Simulation summary

- tetragonal Cr2CoB2(101) surface (P4/mbm, no. 127), t_film = 7.8 Å: DFT (PBEsol) (remark: doubtful) density of states within about 0.2 eV of the Fermi level 0.944 states/eV per atom, spin polarisation near the Fermi level -17.82 %, largest spin moment on one atom 2.041 μB
- tetragonal InGaAsSb(110) surface (P4mm, no. 99), t_film = 10.8 Å: HSE06 hybrid DFT density of states within about 0.2 eV of the Fermi level 0.195 states/eV per atom